Calculated properties

With r2SCAN, we obtain for SrSc3P3 [No. 51] a volume of 22.9 Å³/atom. With r2SCAN+rVV10, we obtain for half-Heusler MgNiSb [F-43m] a volume of 18.1 Å³/atom. With r2SCAN, we obtain for Ti3Nb3HgIn [Pmm2] a volume of 18.3 Å³/atom. Calculations on NaNbTeS [No. 186] with r2SCAN yield a volume of 21.5 Å³/atom. With PBEsol, we obtain for Sr2PtZnGe2 [No. 187] a volume of 23.8 Å³/atom. Calculations on BaCdTe2 [Pnma] with r2SCAN+rVV10 yield a volume of 36.1 Å³/atom. Calculations on TiCo2Rh [No. 123] (spin polarization neglected) with r2SCAN yield a volume of 12.1 Å³/atom. Calculations on ordered LiGa0.5Al0.5O2 [No. 7] with r2SCAN+rVV10 yield a volume of 10.3 Å³/atom. Calculations on GaSeCl [No. 29] with HSE06+D3 yield a volume of 25.1 Å³/atom. Calculations on Mo2TcAlSi5 [I4mm] with r2SCAN yield a volume of 13.4 Å³/atom. With r2SCAN, we obtain for Dy2Ti2O7 [No. 227] a volume of 11.7 Å³/atom. With r2SCAN, we obtain for Ca4In3Si [No. 229] a volume of 26.9 Å³/atom. Calculations on SnBrF [P21] with r2SCAN+rVV10 yield a volume of 23.2 Å³/atom. Calculations on LiCdAs [P4/nmm] with r2SCAN yield a volume of 20.9 Å³/atom. With r2SCAN, we obtain for SrNi2P2 [No. 139] a volume of 16.8 Å³/atom. Calculations on Sr4H4I3Br [No. 25] with r2SCAN+rVV10 yield a volume of 24.6 Å³/atom. With r2SCAN, we obtain for CaNiCu3Al [No. 38] a volume of 15.0 Å³/atom. Calculations on CH3NH3SnI3 [No. 160] with r2SCAN+rVV10 yield a volume of 20.1 Å³/atom. Calculations on Ti4RhN2 [No. 139] with r2SCAN yield a volume of 12.2 Å³/atom. Calculations on Ta8Nb [No. 139] with r2SCAN yield a volume of 18.0 Å³/atom. Calculations on Zn2In2N3F [P-4m2] with r2SCAN+rVV10 yield a volume of 14.0 Å³/atom. With r2SCAN, we obtain for Na6Te5 [No. 44] a volume of 32.0 Å³/atom. With r2SCAN+rVV10, we obtain for RbZrSF3 [No. 51] a volume of 18.4 Å³/atom. With rev-vdW-DF2, we obtain for Hg4ScF5 [Cmmm] a volume of 19.4 Å³/atom.